First-principles data

dissociation step *CCHCHCHCCHCHC → *CHCHCHC + *CCHCHC on I/Rh(111) with 3.0 I atoms per nm² already on the surface, in-plane cell area 1.01 nm² | harmonic transition-state theory on optB88-vdW//rev-vdW-DF2 (remark: the same calculation in rev-vdW-DF2 missed its lab check on clean surfaces' barriers) | 200 °C forward rate constant, log10(k/s⁻¹) 2.8 | 300 °C forward rate constant, log10(k/s⁻¹) 4.8 | 400 °C forward rate constant, log10(k/s⁻¹) 6.1 | common logarithm of the rate constant of the back reaction in s⁻¹ per site, at 300 °C and unit coverages 2.4
reaction Ru(EtCp)2* → Ru(EtCp)* + (EtCp)* on Ru(10-15) precovered with 1.2 (EtCp) per nm², in-plane cell area 1.69 nm² | harmonic transition-state theory on rev-vdW-DF2 (remark: this method missed its lab check on clean surfaces' barriers; an adsorbed state may be short-lived; may be too fast, as any rise to the separated fragments isn't counted) | 200 °C forward rate constant, log10(k/s⁻¹) 12.5 | 300 °C forward rate constant, log10(k/s⁻¹) 12.5 | 400 °C forward rate constant, log10(k/s⁻¹) 12.6
the reaction CH2CHCHCH2* → CH2CHCHCH* + H* on Si-terminated C54-TiSi2(111) | harmonic transition-state theory on RPBE//rev-vdW-DF2 | 200 °C forward rate constant, log10(k/s⁻¹) 1.9 | 300 °C forward rate constant, log10(k/s⁻¹) 3.8 | 400 °C forward rate constant, log10(k/s⁻¹) 5.1 | reactive sticking coefficient at 300 °C (log10) -11.1
the reaction SiH3Cl* → SiH2Cl* + H* on Si-terminated PtSi(011) (axes b < a < c) | harmonic transition-state theory on r²SCAN+rVV10//rev-vdW-DF2 (remark: the same calculation in rev-vdW-DF2 missed its lab check on barriers) | 200 °C forward rate constant, log10(k/s⁻¹) 9.1 | 300 °C forward rate constant, log10(k/s⁻¹) 9.5 | 400 °C forward rate constant, log10(k/s⁻¹) 9.8 | common logarithm of the rate constant of the back reaction in s⁻¹ per site, at 300 °C and unit coverages -3.4 | reactive sticking coefficient at 300 °C (log10) -2.7
H<sub>2</sub>O(ads) → OH(ads) + H(ads) on TiN(100) with mixed N/Ti termination | harmonic transition-state theory on r²SCAN+rVV10//rev-vdW-DF2 (remark: the same calculation in rev-vdW-DF2 missed its lab check on barriers) | 200 °C forward rate constant, log10(k/s⁻¹) 9.1 | 300 °C forward rate constant, log10(k/s⁻¹) 9.6 | 400 °C forward rate constant, log10(k/s⁻¹) 9.9 | common logarithm of the rate constant of the back reaction in s⁻¹ per site, at 300 °C and unit coverages 5.6 | reactive sticking coefficient at 300 °C (log10) -0.3
the reaction IrO3* → IrO2* + O* on Ir(111) | harmonic transition-state theory on RPBE//rev-vdW-DF2 | 200 °C forward rate constant, log10(k/s⁻¹) 8.2 | 300 °C forward rate constant, log10(k/s⁻¹) 9.0 | 400 °C forward rate constant, log10(k/s⁻¹) 9.6 | common logarithm of the rate constant of the back reaction in s⁻¹ per site, at 300 °C and unit coverages 2.5
the reaction SiHF* → SiH* + F* on Si-terminated tetragonal MoSi2(112) | harmonic transition-state theory on r²SCAN+rVV10//rev-vdW-DF2 (remark: the same calculation in rev-vdW-DF2 missed its lab check on barriers; the surface itself rearranges) | 200 °C forward rate constant, log10(k/s⁻¹) 6.4 | 300 °C forward rate constant, log10(k/s⁻¹) 7.5 | 400 °C forward rate constant, log10(k/s⁻¹) 8.2 | common logarithm of the rate constant of the back reaction in s⁻¹ per site, at 300 °C and unit coverages 3.9
SiHCH<sub>3</sub>(ads) → CH<sub>3</sub>(ads) + SiH(ads) on W(110) | harmonic transition-state theory on optB88-vdW//rev-vdW-DF2 (remark: the same calculation in rev-vdW-DF2 missed its lab check on barriers) | 200 °C forward rate constant, log10(k/s⁻¹) 1.1 | 300 °C forward rate constant, log10(k/s⁻¹) 3.0 | 400 °C forward rate constant, log10(k/s⁻¹) 4.4 | common logarithm of the rate constant of the back reaction in s⁻¹ per site, at 300 °C and unit coverages 3.5
CH<sub>3</sub>CH<sub>2</sub>CH<sub>2</sub>(ads) → CH<sub>3</sub>CH<sub>2</sub>CH(ads) + H(ads) on Al<sub>3</sub>Sc(111) with mixed Al/Sc termination | harmonic transition-state theory on RPBE//rev-vdW-DF2 | 200 °C forward rate constant, log10(k/s⁻¹) 3.1 | 300 °C forward rate constant, log10(k/s⁻¹) 4.8 | 400 °C forward rate constant, log10(k/s⁻¹) 6.0 | common logarithm of the rate constant of the back reaction in s⁻¹ per site, at 300 °C and unit coverages 2.4
dissociation of adsorbed BH<sub>3</sub> into adsorbed BH<sub>2</sub> and H on Cu(111) | harmonic transition-state theory on r²SCAN+rVV10//rev-vdW-DF2 (remark: the same calculation in rev-vdW-DF2 missed its lab check on barriers) | 200 °C forward rate constant, log10(k/s⁻¹) 6.9 | 300 °C forward rate constant, log10(k/s⁻¹) 8.0 | 400 °C forward rate constant, log10(k/s⁻¹) 8.8 | common logarithm of the rate constant of the back reaction in s⁻¹ per site, at 300 °C and unit coverages 11.1 | reactive sticking coefficient at 300 °C (log10) 0.0
CH<sub>3</sub>CCC(CH<sub>3</sub>)O(ads) → CH<sub>3</sub>CCCCH<sub>3</sub>(ads) + O(ads) on NiAl(110) with mixed Al/Ni termination | harmonic transition-state theory on r²SCAN+rVV10//rev-vdW-DF2 (remark: the same calculation in rev-vdW-DF2 missed its lab check on barriers) | 200 °C forward rate constant, log10(k/s⁻¹) 4.4 | 300 °C forward rate constant, log10(k/s⁻¹) 5.9 | 400 °C forward rate constant, log10(k/s⁻¹) 6.9 | common logarithm of the rate constant of the back reaction in s⁻¹ per site, at 300 °C and unit coverages 2.7 | reactive sticking coefficient at 300 °C (log10) 0.0
the reaction CH2C(CH)CH* → CH2C(C)CH* + H* on Ru/Si-terminated CsCl-type RuSi(110) | harmonic transition-state theory on r²SCAN+rVV10//rev-vdW-DF2 (remark: the same calculation in rev-vdW-DF2 missed its lab check on barriers) | 200 °C forward rate constant, log10(k/s⁻¹) 6.9 | 300 °C forward rate constant, log10(k/s⁻¹) 8.0 | 400 °C forward rate constant, log10(k/s⁻¹) 8.7 | common logarithm of the rate constant of the back reaction in s⁻¹ per site, at 300 °C and unit coverages 10.7
decomposition of surface-bound MoO<sub>2</sub>Cl<sub>2</sub> to surface-bound MoO<sub>2</sub>Cl and Cl on Mo(110) already carrying 5.3 Cl adatoms per nm², in-plane cell area 1.12 nm² | harmonic transition-state theory on RPBE//rev-vdW-DF2 (remark: the layer rearranges into a higher form than its reference, and a lower one may exist; an adsorbed state may be short-lived; it may split as it lands; may be too fast, as any rise to the separated fragments isn't counted) | 200 °C forward rate constant, log10(k/s⁻¹) 10.8 | 300 °C forward rate constant, log10(k/s⁻¹) 11.2 | 400 °C forward rate constant, log10(k/s⁻¹) 11.4
the reaction cyclo[C(CH2)CHCHCHCH]* → cyclo[C(CH2)CCHCHCH]* + H* on Pt(111) | harmonic transition-state theory on optB88-vdW//rev-vdW-DF2 (remark: the same calculation in rev-vdW-DF2 missed its lab check on barriers) | 200 °C forward rate constant, log10(k/s⁻¹) -2.5 | 300 °C forward rate constant, log10(k/s⁻¹) 0.2 | 400 °C forward rate constant, log10(k/s⁻¹) 2.1 | common logarithm of the rate constant of the back reaction in s⁻¹ per site, at 300 °C and unit coverages 7.3 | reactive sticking coefficient at 300 °C (log10) 0.0
reaction Ti(CH3CH(CH2)CH3)F3* + H* → TiF3* + CH3CH(CH3)CH3* on Al-terminated γ-TiAl(110) | harmonic transition-state theory on rev-vdW-DF2 (remark: this method missed its lab check on barriers; a much lower path may exist) | common logarithm of the rate constant of the forward reaction in s⁻¹ per site, at 200 °C and unit coverages 0.6 | common logarithm of the rate constant of the forward reaction in s⁻¹ per site, at 300 °C and unit coverages 2.9 | common logarithm of the rate constant of the forward reaction in s⁻¹ per site, at 400 °C and unit coverages 4.5 | common logarithm of the rate constant of the back reaction in s⁻¹ per site, at 300 °C and unit coverages 5.2
SiHCH<sub>2</sub>CHCH<sub>2</sub>* fragmentation step giving CH<sub>2</sub>CHCH<sub>2</sub>* + SiH* on a CoSi(100) slab with an Co/Si mixed termination | harmonic transition-state theory on rev-vdW-DF2 (remark: this method missed its lab check on barriers) | 200 °C forward rate constant, log10(k/s⁻¹) 1.9 | 300 °C forward rate constant, log10(k/s⁻¹) 3.8 | 400 °C forward rate constant, log10(k/s⁻¹) 5.1 | common logarithm of the rate constant of the back reaction in s⁻¹ per site, at 300 °C and unit coverages 5.9